## Ba2ReGeO6 (P-3m1)
rSCAN results
remark: doubtful: it includes the strain energy of another functional's geometry
excess enthalpy over a mechanical mixture of P63/mmc BaReO3 and P63/mmc BaGeO3: 19.54 meV/atom